HSE06 gives orthorhombic Mo$_{2}$OsB$_{2}$ (#58) (geometry optimized at the r²SCAN level, axis convention c < a < b) a mean Fermi velocity of 4.30 ×10⁵ m/s.

PBEsol predicts that orthorhombic Sc$_{5}$Re$_{2}$C$_{7}$ (#65) (geometry optimized at the r²SCAN level, axis convention c < a < b) has a mean Fermi velocity of 4.70 ×10⁵ m/s.

r²SCAN gives orthorhombic LaIrIn$_{2}$ (#63) (r²SCAN meta-GGA geometry, axes labelled b, c, a from longest to shortest) a mean Fermi velocity of 5.52 ×10⁵ m/s.

LAK predicts that LaMgSi2 (I41/amd) (r2SCAN structure) has a mean Fermi velocity of 6.79 ×10⁵ m/s.

PBEsol predicts that cubic LiRhAl$_{2}$ (#225) (structure optimized with r2SCAN) has a mean Fermi velocity of 8.76 ×10⁵ m/s.

LAK predicts that γ2-CoZn$_{13}$ (structure relaxed with r2SCAN, axes chosen so that a > b > c) has a mean Fermi velocity of 9.46 ×10⁵ m/s.

PBEsol predicts that hexagonal La$_{7}$Pt$_{3}$ (#186) (structure optimized with r2SCAN) has a mean Fermi velocity of 1.98 ×10⁵ m/s.

r²SCAN+SOC gives rhombohedral Li$_{2}$BaMg$_{2}$Si$_{2}$ (#166) (structure optimized with r2SCAN) (remark: its Fermi surface is small, so slight doping could change this greatly; it has a gap, or nearly one, in some functional, so may be no metal) a mean Fermi velocity of 2.71 ×10⁵ m/s.

PBEsol predicts that orthorhombic RbAu$_{3}$Ga$_{2}$ (#62) (r2SCAN-optimized geometry with lattice parameters b < c < a) has a mean Fermi velocity of 5.36 ×10⁵ m/s.

LAK predicts that hexagonal PbNb$_{3}$S$_{6}$ (#193) (structure optimized with r2SCAN) has a mean Fermi velocity of 3.63 ×10⁵ m/s.

HSE06 predicts that tetragonal LaAuAl$_{3}$ (#107) (structure optimized with r2SCAN) has a mean Fermi velocity of 9.15 ×10⁵ m/s.

PBEsol predicts that Zr5RuSb3 (P63/mcm) (r2SCAN structure) has a mean Fermi velocity of 2.50 ×10⁵ m/s.

HSE06 predicts that orthorhombic Ba$_{3}$Al$_{2}$Sn$_{2}$ (#71) (structure optimized with r2SCAN, axes chosen so that c > b > a) has a mean Fermi velocity of 4.54 ×10⁵ m/s.

HSE06 predicts that Zr5CdPb3 (P63/mcm) (r2SCAN structure) has a mean Fermi velocity of 3.84 ×10⁵ m/s.

HSE06 predicts that tetragonal NiPdGe (#129) (structure optimized with r2SCAN) has a mean Fermi velocity of 8.44 ×10⁵ m/s.

LAK predicts that orthorhombic LaAl (#63) (structure relaxed with r2SCAN, axes chosen so that a > b > c) has a mean Fermi velocity of 4.81 ×10⁵ m/s.

PBEsol gives YNiIn2 (Cmcm) (r2SCAN structure, axes a < c < b) a mean Fermi velocity of 5.04 ×10⁵ m/s.

HSE06 gives orthorhombic Li$_{2}$La$_{2}$Ge$_{3}$ (#63) (r²SCAN meta-GGA geometry, axes labelled b, c, a from longest to shortest) a mean Fermi velocity of 5.07 ×10⁵ m/s.

r²SCAN+SOC gives tetragonal ScAu$_{4}$ (#87) (structure optimized with r2SCAN) a mean Fermi velocity of 7.38 ×10⁵ m/s.

PBEsol gives Heusler Cu$_{2}$ZrIn (structure optimized with r2SCAN) a mean Fermi velocity of 6.84 ×10⁵ m/s.

LAK gives tetragonal CaPd$_{2}$P$_{2}$ (#139) (structure optimized with r2SCAN) a mean Fermi velocity of 7.01 ×10⁵ m/s.

PBEsol gives L12 TiPd3 (Pm-3m) (r2SCAN structure) a mean Fermi velocity of 4.40 ×10⁵ m/s.

r²SCAN+SOC gives tetragonal Nb$_{5}$Cu$_{4}$Si$_{4}$ (#87) (structure optimized with r2SCAN) a mean Fermi velocity of 3.59 ×10⁵ m/s.

r²SCAN+SOC predicts that Nb4B3C2 (Cmcm) (r2SCAN structure, axes c < a < b) has a mean Fermi velocity of 5.76 ×10⁵ m/s.